Computed values

- Li3PS2O2 (Fmm2): hybrid DFT (HSE06) electron band mass 0.62 m0